1. RhSrSi (space group P4/nmm): r2SCAN+rVV10 density of states within about 0.2 eV of the Fermi level 0.451 states/eV per atom